DFT results

tetragonal Au2ZnO2 [P41212] by r2SCAN meta-GGA → V/N 14.5 A^3/atom